Computed values

## orthorhombic Ta₂FeCoNi₄ (Cmmm)
EAM (force field) results
VRH shear modulus G: 78.36 GPa
E_VRH: 209.6 GPa
highest Γ-point phonon frequency of the simulation cell: 300.1 cm^-1
energy of mixing ΔE_mix (reference states: TaCoNi₂ and TaFeNi₂, both in space group I4/mmm): -3.753 meV/atom
Poisson's ratio (Hill): 0.338
vL (polycrystal): 5.092 km/s

## In3P2Sb (P-4m2)
PET-MAD-S 1.6+D3(BJ) (machine-learned potential) results
VRH shear modulus G: 26.35 GPa
E_VRH: 68.76 GPa
C11: 99.80 GPa
C12: 29.74 GPa
C13: 47.20 GPa
C33: 81.05 GPa

## hexagonal ScPt₂Zn₃ (P6/mmm)
PET-MAD-S 1.6 (machine-learned potential) results
VRH shear modulus G: 49.69 GPa
E_VRH: 132.5 GPa
C11: 174.0 GPa
C12: 96.01 GPa
C13: 100.8 GPa
C33: 277.2 GPa

## tetragonal Zr₂SiGeO₈ (I4̄)
PET-OMAD-S (machine-learned potential) results
VRH shear modulus G: 92.24 GPa
E_VRH: 243.5 GPa
highest Γ-point phonon frequency of the simulation cell: 832.0 cm^-1
energy of mixing ΔE_mix (reference states: ZrGeO₄ and ZrSiO₄, both in space group I41/a): 4.860 meV/atom
Poisson's ratio (Hill): 0.320
vL (polycrystal): 7.858 km/s

## orthorhombic Ca₂PSb₂ (Immm)
MACE-MPA-0 (machine-learned potential) results
VRH shear modulus G: 26.20 GPa
E_VRH: 66.65 GPa
Poisson's ratio (Hill): 0.272
vL (polycrystal): 4.320 km/s
polycrystalline transverse sound velocity: 2.417 km/s
Debye temperature from elastic wave velocities: 269.5 K

## tetragonal SrAuCuSi₂ (I4̄m2)
PET-OMAD-S (machine-learned potential) results
VRH shear modulus G: 51.95 GPa
E_VRH: 130.9 GPa
C11: 159.3 GPa
C12: 36.08 GPa
C13: 66.41 GPa
C33: 169.3 GPa

## monoclinic InB₃N₄ (Cm)
PBEsol results
VRH shear modulus G: 121.0 GPa
E_VRH: 306.9 GPa
Poisson's ratio (Hill): 0.269
vL (polycrystal): 8.822 km/s
polycrystalline transverse sound velocity: 4.963 km/s

## trigonal Cd₂Hg₂SSe₃ (P3m1)
MACE-MPA-0 (machine-learned potential) results
VRH shear modulus G: 13.16 GPa
E_VRH: 35.63 GPa
C11: 58.15 GPa
C12: 34.11 GPa
C13: 27.59 GPa
C33: 71.94 GPa

## trigonal B₄N₂PAs (P3m1)
HSE06 results
VRH shear modulus G: 174.6 GPa
E_VRH: 413.6 GPa
C11: 431.6 GPa
C12: 115.7 GPa
C13: 57.39 GPa
C33: 658.9 GPa

## monoclinic ordered MgTe₀.₇₅S₀.₂₅ (Cm)
PET-MAD-S 1.6 (machine-learned potential) results
VRH shear modulus G: 12.87 GPa
E_VRH: 34.80 GPa
highest Γ-point phonon frequency of the simulation cell: 313.0 cm^-1
energy of mixing ΔE_mix (reference states: MgTe and MgS, both in space group P63mc): 39.57 meV/atom
Poisson's ratio (Hill): 0.352
vL (polycrystal): 4.024 km/s

## rhombohedral TaMo₂N₃ (R32)
PET-MAD-S 1.6 (machine-learned potential) results
VRH shear modulus G: 118.4 GPa
E_VRH: 304.6 GPa
highest Γ-point phonon frequency of the simulation cell: 478.2 cm^-1
energy of mixing ΔE_mix (reference states: MoN and TaN, both in space group P6̄m2): 5.821 meV/atom
Poisson's ratio (Hill): 0.286
vL (polycrystal): 5.963 km/s

## Th4N4BrCl3 (I4mm)
PET-MAD-S 1.6 (machine-learned potential) results
VRH shear modulus G: 41.84 GPa
E_VRH: 104.7 GPa
highest Γ-point phonon frequency of the simulation cell: 674.3 cm^-1
energy of mixing ΔE_mix (reference states: ThNCl and ThNBr, both in space group P4/nmm): 6.559 meV/atom
Poisson's ratio (Hill): 0.251
vL (polycrystal): 3.950 km/s